Simulation summary

1. ZnInGeAs<sub>3</sub> (C222<sub>1</sub>): HSE computed energy band gap 0.74 eV
2. NiSiSe (Pca2<sub>1</sub>): r2SCAN+rVV10 magnetization M 0.00 Bohr magnetons per atom